Simulation summary

r²SCAN+rVV10 predicts that monoclinic Ti2CoTe5 [C2/m, monoclinic] (remark: the magnetic order is undecided) has a net magnetic moment μ of 0.06 μB/atom.
r²SCAN+U+rVV10 gives triclinic MnRhO5Se [P-1, triclinic] a calculated band gap of 1.14 eV.